According to HSE06, Cd5 O8 Sn1 Zn1 (space group Immm, no. 71) (remark: doubtful: the cell and its end members may not have kept one structure) has an excess enthalpy over a mechanical mixture of Fm-3m Cd6SnO8 and Fm-3m Zn6SnO8 of 21.92 meV/atom. At the PBEsol level, the (010) facet of C2 O1 Ti3 (space group C2/m, no. 12) (9.1 Å thick film) shows a surface formation energy of 2.69 J/m^2.